Crystal, Space group, System, Theory, Remark, Result
m-ZrO2, -, "pair made of a Si atom occupying a Zr lattice site and a C atom occupying an O lattice site, charge +3, spin 1/2, on the O site with 3 Zr at a mean 2.09 Å, about C1 symmetry, nucleus: Zr with 7 O at 2.05 to 2.46 Å, 3.21 Å from the atom with the most spin", HSE06, -, ⁹¹Zr quadrupole coupling constant CQ -37.5 MHz; asymmetry parameter η 0.40; spin density integrated over the atom's Voronoi cell 0.015 electrons; s-projected spin magnetization within the atom's PAW sphere 0.005 electrons; integrated p spin density inside the atomic PAW sphere 0.001 electrons; d-orbital spin population in the atom's PAW sphere 0.010 electrons
ordered Hf0.5Zr0.5O2, Pc, "pair made of an O vacancy and a Si atom occupying a Hf lattice site, polar orthorhombic phase, Hf and Zr in alternate (001) planes, charge +1, spin 1/2, on the O site with 2 Hf and 2 Zr at a mean 2.19 Å, about C1 symmetry, nucleus: Zr with 6 O at 2.04 to 2.26 Å, 3.49 Å from the atom with the most spin", DD-PBE0 on HSE06 geometries, not checked against measurements; this charge is never the stable one, ⁹¹Zr quadrupole coupling constant CQ -53.1 MHz